Simulation summary

We ran r²SCAN+rVV10 on the (010) surface of In3PS3 (Pmn21) and found that its surface energy σ is 0.71 J/m².

When the (013) surface plane of orthorhombic MoVZr (Imma, No. 74) is calculated with r2SCAN, the surface energy σ is 2.40 J/m².

When the (11-23) surface plane of hexagonal Fe3MnTa2 (P6_3/mmc, No. 194) is calculated with r2SCAN, the surface energy σ is 2.91 J/m².

When the (211) surface of Nb6ReAu (Pm-3) is calculated with r2SCAN, the surface energy σ is 2.66 J/m².